[r²SCAN+rVV10] intermetallic BaCdInBi2 (116) in I-4m2: surface energy per unit area = 0.32 J/m2